DFT (r2SCAN) predicts that uranium rhodium germanium (URhGe) (Pnma, no. 62) has a Vzz(Rh) of 10.9 ×10²¹ V/m², a ηQ(Rh) of 0.32, a Vzz(Ge) of 6.92 ×10²¹ V/m², a ηQ(Ge) of 0.00, an absolute value of the nuclear quadrupole coupling constant of germanium of 32.8 MHz and a highest nuclear quadrupole resonance frequency of germanium of 5.47 MHz.